Simulation summary

Calculations on the (110) surface of ZrTiO4 (C2/m) (3.6 Å film) with PBEsol yield an electron affinity (EA) of 3.90 eV.